DFT results

γ-brass Rh₂Zn₁₁; rev-vdW-DF2 (remark: not checked against measurements); harmonic enthalpy of formation at 298 K -0.237 eV/atom
dihafnium silicide in #140; rev-vdW-DF2; harmonic enthalpy of formation at 298 K -0.725 eV/atom
orthorhombic dimolybdenum carbide; RPBE//rev-vdW-DF2 (remark: not checked against measurements); harmonic enthalpy of formation at 298 K -0.148 eV/atom